First-principles data

Q: What does r²SCAN-D4//PBE0-D3(BJ) give for the gas-phase reaction Li(OEt) → Li(OH) + C2H4 (remark: not checked against measurements)?
A: The Δ‡H at 298 K (one step) is 235.4 kJ/mol.

Q: What does r²SCAN give for Na migration by the interstitial mechanism in CaF2 in Fm-3m (path: the lowest for long-range travel, charge +1) (remark: not checked against measurements)?
A: The energy barrier to migration with the cell volume changed hydrostatically by -1.5% is 2.630 eV, the energy barrier to migration with the cell volume changed hydrostatically by +1.5% is 2.469 eV, the lowest migration barrier over all orientations under -2% biaxial strain in the (001) plane is 2.652 eV, the lowest migration barrier over all orientations under +2% biaxial strain in the (001) plane is 2.363 eV, the minimum hopping barrier among orientations at ε = -1% under uniaxial stress σ ∥ [110] is 2.530 eV and the minimum hopping barrier among orientations at ε = +1% under uniaxial stress σ ∥ [110] is 2.493 eV.

Task: estimate the HSE06-D3(BJ)//r²SCAN+rVV10 result for the reaction OH* + Hacac → acac* + H2O (Hacac = acetylacetone (enol)) on non-crystalline SiO2 with 4.1 surface OH groups per square nanometer (1.45 nm² cell) (remark: not checked against measurements; one patch of a glass that a learned potential made; the slab has a lower form).
Answer: ΔE, separated reactants → adsorbed products 0.03 eV, ΔE_rxn (separated reactants → separated products) 0.36 eV and reaction energy for desorption of the gaseous product 0.33 eV

Task: estimate the B3LYP-D4/C-PCM result for the transition state in the aqueous cleavage of the Si-N bond of Si(NH2)3-NH2 (a cluster model of silicon nitride) by HCl (3 further explicit waters, etchant at 1 mol/L, its parts already together, direct path with no adduct; at this point: Si-Cl forms and Si-N breaks).
Answer: r(Si–N_leaving) 2.799 Å, magnitude of the imaginary vibrational frequency 112 1/cm, length of the partially formed Si-Cl bond 2.162 Å and angle between the incoming and leaving groups at the reaction center 171 deg

Task: estimate the ωB97M(2)//PBE0-D3(BJ) result for the gas-phase reaction Ir(hfac)(chd) → Ir(hfac) + chd (chd: 1,3-cyclohexadiene, hfac: hexafluoroacetylacetonato) (remark: not checked against measurements).
Answer: reaction enthalpy for bond cleavage at 298 K 441.5 kJ/mol

Task: estimate the CCSD(T)//ωB97X-D3(BJ) result for gaseous AlCpMe2 (name: (cyclopentadienyl)dimethylaluminium) (remark: not checked against measurements; the ion is at best metastable).
Answer: AEA (anion rearranges) 0.06 eV and vertical detachment energy (VDE) of the structurally rearranged anion 1.11 eV

Q: What does r²SCAN+rVV10 give for the reaction Si-CH3 + HF → Si-F + CH4 of one molecule with one Si-CH3 bond in organosilicate glass (SiCOH) with one methyl group to three Si (modelled as Si30C10O55H30) (at one 1.83 Å bond picked for a low transition state, with the attacked Si bonded to 3 O and 1 C, and the leaving C to 3 H and 1 Si at angles of 109°, 111° and 113° to the bond, at the transition state) (remark: the glass is a bond-switching model)?
A: The Bader atomic charge Q of the attacked silicon centre is 3.20 e, the leaving C Bader charge is -0.76 e, the Bader effective charge of the F atom originating from the molecule is -0.79 e and the q_Bader(transferred H) is 0.49 e.

Q: What does B2GP-PLYP-D3(BJ)//ωB97X-D3(BJ) give for the gas-phase dissociative electron attachment e⁻ + Et2O → CH3CH2OCH2CH2⁻ (as loosely held pieces) + H (parent molecule: diethyl ether) (remark: not checked against measurements)?
A: The thermodynamic threshold energy at 0 K is 3.11 eV.

Q: What does HISS give for oxygen vacancy (V_O) close to the interface between amorphous HfO2 and amorphous Al2O3 (0.3 Å into the amorphous Al2O3 from interface 2, at a site bonded to 1 Al + 2 Hf) (remark: one site in one model; shallow levels aren't counted; the defect moves or rebonds away from this site; a lower structure may be missing)?
A: The stable charge state at the a-HfO2 VBM is 2 e and the stable defect charge for the Fermi level at the bottom of the conduction band of amorphous HfO2 is 0.00 e.

Q: What does r²SCAN+rVV10//rev-vdW-DF2 give for NiCp2 adsorbed on Ni/Si-terminated NiSi(111) precovered with 1.9 (Cp) per nm² (1.54 nm² cell) (remark: the same calculation in rev-vdW-DF2 missed its lab check on clean surfaces)?
A: The surface binding energy of the adsorbate, Eb (negative if bound) is -1.29 eV and the weakening of adsorption relative to the clean surface (positive if weaker) is 0.48 eV.

Task: estimate the RPBE//r²SCAN+rVV10 result for the reaction HF(g) → HF(surface, split or whole) on HF-exposed hydroxylated m-HfO2(001) (starting surface 7.6 bridging OH/nm², HF uptake 0.9 per nm²) (1.05 nm² cell) (remark: not checked against measurements).
Answer: ΔEr averaged over coverage from 0 to this value -0.90 eV

Q: What does r²SCAN give for TaLiO3 in R3c (LiNbO3-type structure, in shear on (0001) along [-1100], other stresses relaxed) (remark: not checked against measurements; the functionals may not fail in the same way; in r2SCAN an instability sets in before the peak)?
A: The engineering shear strain at peak shear stress is 19.2 %.

Task: estimate the ωB97M-V//ωB97X-D3(BJ) result for the gas-phase dissociation GeH(NMe2)⁻ → GeH⁻ + NMe2 (remark: not checked against measurements).
Answer: energy of dissociation at 0 K 2.43 eV

Q: What does PBE0-D3(BJ)/SMD//B3LYP-D4 give for the aqueous cleavage of the Si-O bond of Si(OH)3-OGa(OH)2(H2O) (a cluster model of a silicate of Ga) by HF with H3O⁺ (3 further explicit waters, etchant at 1 mol/L, its parts already together, associative path) (remark: this method missed its lab check; includes the metal's uptake of water; the metal may hold too few waters; forms with a further bridge, which can be much lower, were left out)?
A: The relative free energy ΔG of the adduct INT3 at 25 °C with the separated reactants as reference is 2.1 kJ/mol, the Gibbs free energy of the fourth intermediate (adduct) relative to the separated reactants at 25 °C is -13.2 kJ/mol, the relative free energy ΔG of the Si–O bond-breaking transition state TS5 at 25 °C (separated reactants taken as zero) is 3.9 kJ/mol and the ΔG of the product complex vs. separated reactants (25 °C) is -33.0 kJ/mol.

Task: estimate the r²SCAN result for (Li, Si)-codoped w-AlN with Li on 4.17% and Si on 8.33% of cation sites (stress-free, one quasi-random Al42Si4Li2N48 cell) (remark: the same calculation in r2SCAN+rVV10 missed its lab check).
Answer: square of the thickness-mode electromechanical coupling factor kt 6.3 %

Task: estimate the LDA result for rocksalt-structured Al0.75Sc0.25N with substitutional In at a cation fraction of 2.08% (stress-free, one quasi-random Al35Sc12InN48 cell) (remark: not checked against measurements).
Answer: a-axis lattice parameter 4.151 Å

Task: estimate the HSE06 ΔSCF on r²SCAN+rVV10 geometries result for a C atom (bonded to 3 H and N; C-N 1.48 Å; one of 4 alike) of gaseous tris(dimethylamido)aluminium dimer ([Al(NMe2)3]2) (isolated molecule) (remark: its lab check passed, but lacked some of these elements).
Answer: C 1s photoelectron peak position on a vacuum-referenced binding-energy scale calibrated with one experimental line 291.22 eV and C 1s binding energy shift relative to C bonded to 4 H in gas-phase CH4 0.38 eV

Task: estimate the PBE0-D3(BJ) on r²SCAN+rVV10 geometries result for the reaction Ge-O + H2 → Ge-H + H-O of one molecule with one Ge-O bond in amorphous GeO2 network (at one 1.76 Å bond picked as typical, with the attacked Ge bonded to 4 O, and the leaving O to 2 Ge at an angle of 126° to the bond) (remark: barely checked against measurements; a learned potential made the glass; probably about 0.2 eV too low, to judge by coupled cluster on molecules; reducing the cations instead may be far more favourable).
Answer: TS energy (relative to the isolated molecule and bare glass) 2.07 eV and barrier height from the molecule's lowest-energy configuration adjacent to the bond 2.17 eV

Q: What does rev-vdW-DF2//PBE0-D3(BJ) give for the gas-phase reaction MoH2(EtCp)2 → MoH2(EtCp) + EtCp (remark: not checked against measurements; a ground state's spin is unsure)?
A: The reaction enthalpy ΔrH at T = 298 K is 507.6 kJ/mol.

Task: estimate the ωB97M-V//ωB97X-D3(BJ) result for the gas-phase ion-pair formation e⁻ + V(NMe2)4 → V(NMe2)3⁺ + NMe2⁻ + e⁻ (remark: not checked against measurements).
Answer: thermodynamic threshold energy at 0 K 8.47 eV

Task: estimate the scalar-relativistic r²SCAN result for an isolated N⁰–Tc⁰ atom pair (lowest electronic state found, relative to the separate atoms) (remark: not checked against measurements).
Answer: interatomic potential at 0.45 Å 832.5 eV, interatomic potential at 0.5 Å 617.7 eV and interatomic potential at 0.6 Å 349.5 eV

Q: What does HSE06-D3//r²SCAN+rVV10 give for SiH3(NiPr2)/fluorinated m-ZrO2(-111) (18.0 F nm⁻²) (coverage 0.75 per nm², intact) (remark: not checked against measurements; the surface is metastable, as it has a lower form; a bond of the surface opens)?
A: The adsorption energy, negative when adsorption is favourable is -1.06 eV.

Task: estimate the HISS result for interstitial O in amorphous In-Ga-Zn oxide (In:Ga:Zn = 3:1:2) (at a site where it rests at charge 0 as a peroxide ion, with O bonded to Ga at 1.92 Å, Zn at 1.98 Å, and O bonded to Ga at 2.02 Å, Ga at 2.09 Å) (remark: a learned potential made the glass; not checked against measurements, and a related check on crystals missed; one site in one model).
Answer: transition level ε(2-/0) measured down from the CBM 0.94 eV and transition level ε(2-/0) measured from the VBM 2.11 eV

Task: estimate the r²SCAN result for C_i in beta-Ga2O3 in C2/m (charge 0, on the O site with 3 Ga at 1.84 to 1.94 Å, atom: Ga with 1 C at 1.97 Å and 5 O at 1.97 to 2.23 Å, 2.0 Å from the defect).
Answer: ground-state Bader charge of Ga 1.82 e and defect-induced change in the Bader charge on gallium -0.18 e